Compound; Space group; Case; Method; Remark; Highest Γ-point phonon frequency [cm^-1]
Zr6CN5; #164; -; GGA-PBEsol; without LO-TO splitting; 598
K2HgGeSe4; #121; -; GGA-PBEsol; without LO-TO splitting; 264
ordered Si0.5Sn0.5; #187; at 3 GPa; PET-OMAD-S (machine-learned potential); without LO-TO splitting; 451
CdHg6Se5Te2; #160; -; N12; without LO-TO splitting; 181
hcp Cd; P63/mmc; -; GGA-PBEsol; "doubtful: two programs disagree under PBEsol; without LO-TO splitting"; 94
Cu2SnS3 (dicopper tin trisulfide); #44; -; r²SCAN; without LO-TO splitting; 350
Cd2Mg5Te7; #160; -; MACE-MPA-0 (machine-learned potential); without LO-TO splitting; 250
ordered Cs0.5Rb1.5Te; #115; -; HSEsol; without LO-TO splitting; 87